Formula  Space group  Method  Shear modulus [GPa]  Elastic modulus [GPa]
Sr3WO6  R-3  r2SCAN  39  103
(As4SeS2)(As4S3)  P1  r2SCAN+rVV10  6  16
Zn<sub>3</sub>SbTe<sub>2</sub>  Imm2  r2SCAN+rVV10  18  47
CaTe  F-43m  r2SCAN  4.2  12
scandium rhodium telluride ScRhTe  P6<sub>3</sub>mc  r2SCAN  48  127
barium zirconium oxide Ba<sub>2</sub>Zr<sub>2</sub>O<sub>5</sub>  P4/mmm  r2SCAN  79  194
Li<sub>5</sub>Ba<sub>6</sub>Cu<sub>5</sub>MgGe<sub>4</sub>Si<sub>2</sub>S<sub>24</sub>  P1  r2SCAN  27  67
beryllium hafnium zirconium telluride Be<sub>24</sub>Hf<sub>23</sub>Zr<sub>2</sub>Te<sub>24</sub>  Pmm2  r2SCAN+rVV10  24  62
barium zinc nickel oxide Ba<sub>2</sub>ZnNiO<sub>5</sub>  Amm2  r2SCAN  46  116
neodymium osmium boride NdOsB<sub>4</sub>  Pbam  r2SCAN  183  435
KLa<sub>2</sub>PTe<sub>2</sub>  P-3m1  r2SCAN+rVV10  24  60
Zr<sub>2</sub>TiSi<sub>4</sub>SbSe  Amm2  r2SCAN  87  208
Pd<sub>6</sub>Ge<sub>2</sub>Bi  P-62c  r2SCAN+rVV10  32  90
barium lanthanum sulfide BaLa<sub>3</sub>S<sub>4</sub>  P6<sub>3</sub>/mmc  r2SCAN+rVV10  38  97
TlGeCl<sub>3</sub>  P2<sub>1</sub>2<sub>1</sub>2<sub>1</sub>  r2SCAN+rVV10  6  15
As<sub>6</sub>S<sub>5</sub>  P1  r2SCAN+rVV10  6  16
La<sub>2</sub>GeSb  P4<sub>2</sub>/mmc  r2SCAN+rVV10  22  58
MgCd2Zn2Se5  I-4m2  r2SCAN+rVV10  19  52
intermetallic Ta<sub>5</sub>Re<sub>2</sub>Pd  P4/mmm  r2SCAN  106  278
molybdenum nitride Mo<sub>4</sub>N<sub>5</sub>  C2/m  r2SCAN  211  522
W10Ge10Si9  C2/m  r2SCAN  142  343
KLaCu<sub>2</sub>Sb<sub>2</sub>S<sub>6</sub>  Pmn2<sub>1</sub>  r2SCAN+rVV10  18  46
titanium germanide Ti<sub>2</sub>Ge  P6<sub>3</sub>/mmc  r2SCAN  83  208
Ba<sub>2</sub>Sr<sub>2</sub>NiFeMo<sub>2</sub>O<sub>12</sub>  Pmmm  r2SCAN+U  58  153
Na<sub>2</sub>NiGa<sub>6</sub>Al<sub>20</sub>O<sub>41</sub>  C2/m  r2SCAN  96  244
barium disilicate  P3<sub>1</sub>21  r2SCAN  37  95
strontium bismuth scandium oxide Sr<sub>2</sub>BiScO<sub>6</sub>  P2<sub>1</sub>/c  r2SCAN  77  196
magnesium indium tantalum oxide Mg<sub>2</sub>InTaO<sub>6</sub>  R3  r2SCAN  86  222
orthorhombic copper metagermanate  -  r2SCAN+rVV10  34  86
AgInGeS4  Pna21  r2SCAN  14  37
spinel zinc aluminum selenide  -  r2SCAN  39  100
sodium lithium sulfide NaLiS  P4/nmm  r2SCAN  26  64